Q: What does LDA give for Cs3AgMoWO8 (P3m1) (remark: doubtful: it includes the strain energy of another functional's geometry)?
A: The enthalpy of formation is -2.14 eV/atom.

Task: estimate the HSE06 result for BaPtZn2 (R-3m).
Answer: DOS near E_F (about ±0.2 eV) 0.483 states/eV per atom, Fermi-surface average of v_F 5.584 10⁵ m/s, Hill-averaged shear modulus G_H 16.81 GPa, Hill-averaged Young's modulus 45.84 GPa, elastic stiffness constant C11 122.5 GPa and elastic stiffness constant C12 59.42 GPa

Task: estimate the r²SCAN result for HfZrGe2 (R-3m) (same cell size and shape as HfTiGe2).
Answer: mean nearest-neighbour (NN) spacing 2.644 Å and ⟨d⟩ from the Zr site to its 6 NNs 2.658 Å

Task: estimate the PET-MAD-S 1.6 (machine-learned potential) result for HfWAu8 (Cmmm).
Answer: Hill-averaged shear modulus G_H 32.71 GPa, Hill-averaged Young's modulus 90.77 GPa, Hill-averaged Poisson ratio 0.388, polycrystalline longitudinal elastic wave velocity v_l 3.132 km/s, isotropic aggregate V_S 1.342 km/s and θ_D from elastic constants 173.2 K